DFT results

Crystal  Symmetry  Case  Theory  Closest hafnium–nitrogen distance, charge state 0 [Å]  off-center displacement of Hf (charge state 0) [Å]  Closest hafnium–nitrogen distance, charge state -1 [Å]  off-center displacement of Hf (charge state -1) [Å]
monoclinic Al7BN8  Cm, monoclinic  Hf-on-Al substitution, an ordered alloy, on the 4b site with 4 N neighbours at a mean 1.90 Å  DFT-r2SCAN  2.05  0.16  2.05  0.15